Simulation summary

- ordered Hf₀.₅Zr₀.₅O₂ (space group Pc, monoclinic), complex formed by substitutional Y on the Hf site and a vacant O site, polar orthorhombic phase, Hf and Zr in alternate (001) planes, charge 0, spin 1/2, on the O site with 2 Hf and 1 Zr at a mean 2.11 Å, about C1 symmetry, nucleus: Zr with 6 O at 2.03 to 2.22 Å, with the most spin: r²SCAN on HSE06 geometries CQ(⁹¹Zr) -55.6 MHz, Voronoi spin population of the atom 0.273 electrons
- monoclinic ZrO2 (space group P21/c), Nb on Zr's site next to Sr on Zr's site, charge 0, spin 1/2, about C1 symmetry, nucleus: Zr with 7 O at 1.98 to 2.49 Å, 2.1 Å from the atom with the most spin: r²SCAN on HSE06 geometries (remark: this charge is never the stable one) CQ(⁹¹Zr) -52.4 MHz, Voronoi spin population of the atom -0.013 electrons